| compound | space group | functional | remark | result |
|---|---|---|---|---|
| Pd4PtZn3 | Pmmm | r2SCAN | - | volume 14.4 Å³ per atom |
| Ti6GaGe | P-6m2 | r2SCAN | - | states at the Fermi level 0.56 per eV per atom |
| BaSrRh2Sn2 | P4mm | r2SCAN | - | sizes of spin moments (with spin-orbit coupling, Rh) 0.18 μB; net spin moment (with spin-orbit coupling) 0.44 μB per formula unit |
| Ga2Al5 | C2/c | r2SCAN | - | states at the Fermi level per eV per atom of its element (Ga 4s) 0.12; states at the Fermi level per eV per atom of its element (Ga 4p) 0.25; states at the Fermi level per eV per atom of its element (Al 3p) 0.25 |
| PaCl3 | Cmcm | r2SCAN+rVV10 | - | energy above hull 34 meV/atom; cohesive energy 4.86 eV/atom; density 4.82 g/cm³; formation energy with spin-orbit coupling -2.124 eV/atom |
| Sr2N2S | C2/c | r2SCAN shifted to the HSE06 gap | - | refractive index at 589 nm (at 39° from c) 2.24; refractive index at 589 nm (at 26° from a) 2.41; refractive index at 589 nm (along b) 4.03 |
| La6Pt13In4 | Im-3m | r2SCAN | - | interband ε2 (3 eV) 14; interband ε2 (5 eV) 8.9 |
| Sc3ZrCu4 | P4/mmm | r2SCAN | metallic, and in good metals electrons carry most of the heat | bulk over shear modulus 2.47; longitudinal sound speed 5.18 km/s; transverse sound speed 2.66 km/s; mean sound speed 2.98 km/s; Debye temperature 344 K; minimum lattice thermal conductivity 0.88 W/(m K) |
| Ce2SbS5Br | P21/c | r2SCAN | - | net moment 0.22 μB per atom |
| K2SrTa2O7 | I4/mmm | r2SCAN | - | mean electron mass 0.47 electron masses |
| Pr2US5 | Pnma | r2SCAN | - | bulk modulus 76 GPa |
| NbCuGeSi | P4/nmm | r2SCAN | metallic, and in good metals electrons carry most of the heat | bulk over shear modulus 1.62; longitudinal sound speed 6.33 km/s; transverse sound speed 3.69 km/s; mean sound speed 4.09 km/s; Debye temperature 499 K; minimum lattice thermal conductivity 1.3 W/(m K) |